Crystal & Case & Functional & Remark & Highest harmonic wavenumber of the defect's atoms, with the host held [cm-1] & Bader charge of that O [e] \\
\hline
interstitial O in a-InGaZnO$_{4}$ cooled at a rate of 270 K ps⁻¹ & charge -2, as an oxide ion, with O bonded to Zn at 1.95 Å, In at 2.05 Å, Ga at 2.08 Å, In at 2.21 Å & DFT (r2SCAN) & a learned potential made the glass & 601 & -1.28 \\